When YInGeS4 (P21, No. 4) is calculated with r2SCAN+rVV10, the mean Bader basin volume (Y) is 14.7 Å³, the mean Bader basin volume (In) is 28.8 Å³, the mean Bader basin volume (Ge) is 12.1 Å³ and the mean Bader basin volume (S) is 28.9 Å³. We ran r2SCAN on Ta2NbMo8 (C2/m) and found that its elastic constant (C44) is 88.5 GPa, its elastic constant (C55) is 97.1 GPa, its elastic constant (C66) is 91.2 GPa, its elastic constant (C15) is -18.0 GPa, its elastic constant (C25) is -1.5 GPa and its elastic constant (C35) is 21.4 GPa. When Sr2RhCuZn6 (Fm-3m) is calculated with r2SCAN, the colour CIELAB (L*) is 72, the colour CIELAB (a*) is 3, the colour CIELAB (b*) is -8 and the colour CIELAB (C*) is 9. When Rb2Sn2S5 (C2/c) is calculated with r2SCAN+rVV10, the energy above hull is 0.0 meV/atom, the cohesive energy is 3.60 eV/atom, the density is 3.81 g/cm³ and the formation energy with spin-orbit coupling is -0.935 eV/atom. We ran r2SCAN+rVV10 on ZnGa3Sb4 (I-42m, No. 121) and found that its absorption of a small sphere in water (400 to 700 nm) is 7.4 μm²/μm³ and its absorption of a small sphere in water (700 to 1350 nm) is 10 μm²/μm³. When EuCo2Si2 (I4/mmm) is calculated with r2SCAN, the formation energy is -0.57 eV/atom. We ran r2SCAN on KYP4O12 (P21) and found that its elastic constant (C44) is 31.8 GPa, its elastic constant (C55) is 54.0 GPa, its elastic constant (C66) is 42.7 GPa, its elastic constant (C15) is -8.6 GPa, its elastic constant (C25) is -13.5 GPa and its elastic constant (C35) is 3.1 GPa. We ran r2SCAN+rVV10 on Ba2InZrTe5 (Cmc21, No. 36) and found that its mean Bader charge (Ba) is 1.41 e, its mean Bader charge (In) is 0.78 e, its mean Bader charge (Zr) is 1.62 e and its mean Bader charge (Te) is -1.04 e. We ran r2SCAN on Sr2Ca2Zn3 (R-3m) and found that its formation energy is -0.14 eV/atom. When LaIr6Sn4 (P-6m2, No. 187) is calculated with r2SCAN (remark: metallic, and in good metals electrons carry most of the heat), the bulk over shear modulus is 3.15, the longitudinal sound speed is 4.33 km/s, the transverse sound speed is 2.04 km/s, the mean sound speed is 2.30 km/s, the Debye temperature is 258 K and the minimum lattice thermal conductivity is 0.67 W/(m K). When K2CaCuBr5 (Cmc21) is calculated with HSE06, the theoretical least direct gap is 3.83 eV and the theoretical band gap with spin-orbit coupling is 3.80 eV. We ran r2SCAN on Pd4AuB (C2/c, No. 15) and found that its elastic constant (C46) is 2.2 GPa.